DFT results

## Co in Fm-3m, in tension along [111], other stresses relaxed
DFT-PBEsol results
remark: this method missed its lab check; the functionals may not fail in the same way; in PBEsol an instability sets in before the peak
theoretical tensile strength, taken at the first true-stress peak: 41.2 GPa
theoretical strength as a fraction of the modulus of elasticity E: 0.100

## InN in P6₃mc, wurtzite structure, in tension along [2-1-10], other stresses relaxed
DFT-PBEsol results
remark: the same calculation in r2SCAN missed its lab check
theoretical tensile strength, taken at the first true-stress peak: 19.1 GPa

## Mo in Im3̄m, ordered alloy with W substituting for 1 of 16 Mo atoms, neutral Mo15W cell of symmetry Pm-3m, in tension along [100], other stresses relaxed
DFT-r2SCAN results
remark: not checked against measurements; earlier instabilities weren't tested
theoretical tensile strength, taken at the first true-stress peak: 31.5 GPa
nominal tensile strain at the stress maximum: 12.5 %

## TiAl3 in I4/mmm, D022 structure, in tension along [110], other stresses relaxed
DFT-r2SCAN results
remark: this method missed its lab check; run without spin, though a magnetic state lies lower at the highest stress
theoretical tensile strength, taken at the first true-stress peak: 21.1 GPa
theoretical strength as a fraction of the modulus of elasticity E: 0.075

## Ge in Fd3̄m, ordered alloy with Bi substituting for 1 of 16 Ge atoms, neutral Ge15Bi cell of symmetry F-43m, in tension along [111], other stresses relaxed
RPBE results
remark: not checked against measurements; earlier instabilities weren't tested
theoretical tensile strength, taken at the first true-stress peak: 8.63 GPa
nominal tensile strain at the stress maximum: 16.2 %
Δσ_ideal/σ_ideal(pure host): -20.8 %

## NbC in Fm3̄m, in tension along [100], other stresses relaxed
RPBE results
remark: the same calculation in r2SCAN missed its lab check; in r2SCAN an instability sets in before the peak
theoretical tensile strength, taken at the first true-stress peak: 36.5 GPa

## HfC in Fm3̄m, in tension along [110], other stresses relaxed
RPBE results
remark: the same calculation in r2SCAN missed its lab check; in r2SCAN an instability sets in before the peak
theoretical tensile strength, taken at the first true-stress peak: 52.8 GPa

## TaAl₃ in I4/mmm, D022 structure, under a constant hydrostatic pressure of 4 GPa, in tension along [001], other stresses relaxed, stress and strain counted from the hydrostatic state
DFT-r2SCAN results
remark: not checked against measurements; in r2SCAN an instability sets in before the peak
theoretical tensile strength, taken at the first true-stress peak: 37.6 GPa
nominal tensile strain at the stress maximum: 25 %

## ZnO in P6₃mc, wurtzite structure, under a constant hydrostatic pressure of 8 GPa, in tension along [2-1-10], other stresses relaxed, stress and strain counted from the hydrostatic state
HSE06 on r2SCAN geometries results
remark: not checked against measurements
estimated ideal tensile strength σ_ideal at the r2SCAN peak-stress strain: 12.5 GPa

## a perfect crystal of fcc Cu, pulled normal to (321) at 0 K with the lateral lattice held and no shear, in its smallest cell, which allows no slip
DFT-PBEsol results
remark: not checked against measurements
theoretical tensile strength from the maximum of the normal stress–strain curve: 23.4 GPa

## W in Im-3m, ordered alloy with Sn on 1 of 16 W sites, neutral W15Sn cell of symmetry Pm-3m, in tension along [100], other stresses relaxed
DFT-PBEsol results
remark: not checked against measurements; earlier instabilities weren't tested
theoretical tensile strength, taken at the first true-stress peak: 22.6 GPa
nominal tensile strain at the stress maximum: 12.5 %
Δσ_ideal/σ_ideal(pure host): -24.1 %

## GaAs in F4̄3m, ordered alloy with Mn substituting for 1 of 8 Ga atoms, neutral Ga7MnAs8 cell of symmetry F-43m, in tension along [111], other stresses relaxed
HSE06 on r2SCAN geometries results
remark: not checked against measurements; a rough estimate, from a coarse k-mesh; earlier instabilities weren't tested
estimated ideal tensile strength σ_ideal at the r2SCAN peak-stress strain: 12.3 GPa

## MoS2 in P63/mmc, 2H polytype, in tension along [0001], other stresses relaxed
r2SCAN+rVV10 results
remark: this method missed its lab check
theoretical tensile strength, taken at the first true-stress peak: 1.80 GPa
theoretical strength as a fraction of the modulus of elasticity E: 0.038

## FeAl in Pm-3m, in tension along [110], other stresses relaxed
DFT-PBEsol results
remark: the same calculation in r2SCAN missed its lab check; in r2SCAN an instability sets in before the peak
theoretical tensile strength, taken at the first true-stress peak: 38.4 GPa

## ZrO₂ in P2₁/c, baddeleyite structure, axes a < b < c, β = 99°, in tension along [010], other stresses relaxed
HSE06 on r2SCAN geometries results
remark: the same calculation in r2SCAN missed its lab check; the functionals may not fail in the same way
estimated ideal tensile strength σ_ideal at the r2SCAN peak-stress strain: 24.2 GPa

## hcp Ru symmetric tilt grain boundary with boundary plane (101̄5) and tilt axis [12̄10], pulled along its normal at 0 K with the lateral lattice held, 60-site bicrystal 2.7 Å across at its narrowest with boundaries 12 Å apart, 450 eV cutoff
DFT-PBEsol results
remark: not checked against measurements; usually a few % past an instability
theoretical tensile strength from the maximum of the normal stress–strain curve: 31.3 GPa

## GaN in F4̄3m, in tension along [111], other stresses relaxed
HSE06 on r2SCAN geometries results
remark: the same calculation in r2SCAN missed its lab check
estimated ideal tensile strength σ_ideal at the r2SCAN peak-stress strain: 35.0 GPa

## TiN in Fm3̄m, ordered alloy with F substituting for 1 of 8 N atoms, neutral Ti8N7F cell of symmetry Fm-3m, in tension along [100], other stresses relaxed
DFT-PBEsol results
remark: not checked against measurements; earlier instabilities weren't tested; the pure host has one before its peak
theoretical tensile strength, taken at the first true-stress peak: 27.4 GPa
nominal tensile strain at the stress maximum: 12.5 %
Δσ_ideal/σ_ideal(pure host): -17.5 %

## BN in P6₃mc, wurtzite structure, in tension along [10-10], other stresses relaxed
HSE06 on r2SCAN geometries results
remark: the same calculation in r2SCAN missed its lab check
estimated ideal tensile strength σ_ideal at the r2SCAN peak-stress strain: 74.7 GPa

## Sb2Te3 in R-3m, tetradymite structure, in tension along [10-10], other stresses relaxed
r2SCAN+rVV10 results
remark: this method missed its lab check; in r2SCAN+rVV10 an instability sets in before the peak
theoretical tensile strength, taken at the first true-stress peak: 6.39 GPa
theoretical strength as a fraction of the modulus of elasticity E: 0.112

## NiGe in Pnma, MnP-type structure, axes b < a < c, in tension along [100], other stresses relaxed
RPBE results
remark: the same calculation in r2SCAN missed its lab check
theoretical tensile strength, taken at the first true-stress peak: 10.8 GPa